Within DFT-r2SCAN, the CsCl-type NiAl(110) / about 10 Å of melt-quenched Ti2ON / CsCl-type NiAl(110) junction (the lowest in energy of 3 small samples, listed from the bottom up, close-packed rows parallel) (remark: a learned potential made the glass) is found to have a net Q_Bader/A of the bottom NiAl of -1.7 e/nm², an electrons lost per unit area by the Ti2ON (Bader analysis, negative if gained) of 3.6 e/nm² and a net Bader charge per area of the upper NiAl of -1.9 e/nm².
the CsCl-type NiAl(110) / 4 atomic planes of bcc Ta(110) / CsCl-type NiAl(110) junction (listed from the bottom up, matched at 4:6:4 surface cells, each crystal's close-packed rows turned from the last one's by 16° then 16°) was studied in DFT-r2SCAN (remark: an idealized interface), where its net Q_Bader/A of the bottom NiAl equals -2.1 e/nm², its Bader charge per area on the Ta (positive = electron loss) equals 4.3 e/nm² and its net Bader charge per area of the upper NiAl equals -2.1 e/nm².
the CsCl-type NiAl(110) / about 5 Å of melt-quenched TaN / CsCl-type NiAl(110) junction (the lowest in energy of 3 small samples, listed from the bottom up, close-packed rows parallel) was studied in DFT-r2SCAN (remark: a learned potential made the glass; the film has reacted with the leads), where its net Q_Bader/A of the bottom NiAl equals 0.4 e/nm², its electrons lost per unit area by the TaN (Bader analysis, negative if gained) equals 0.0 e/nm² and its net Bader charge per area of the upper NiAl equals -0.4 e/nm².
the CsCl-type NiAl(110) / CsCl-type IrAl(110) junction (listed from the bottom up, strained by up to 2.3%, close-packed rows parallel) was studied in DFT-r2SCAN (remark: an idealized interface), where its net Q_Bader/A of the bottom NiAl equals 3.2 e/nm² and its net Bader charge per area of the upper IrAl equals -3.2 e/nm².